First-principles data

## gaseous SiCpH2⁻, singlet, anion of: (cyclopentadienyl)dihydridosilicon
ωB97X-D3(BJ) results
center-to-ligand d_min(Si–C): 2.071 angstrom
longest center-to-ligand Si–C distance: 3.575 angstrom
centre-to-ligand Si–H distance: 1.547 angstrom
angle between the Si–Cp centroid vector and the Si–H bond: 109 degrees
H–Si–H interatomic angle: 93 degrees

## SiC [F-43m], in hydrostatic tension
DFT (r2SCAN) results
smallest silicon–carbon separation at maximum stress between atoms that were neighbours at zero strain: 2.19 angstrom
maximum Si–C bond length at peak stress (bonds as defined in the unstrained crystal): 2.19 angstrom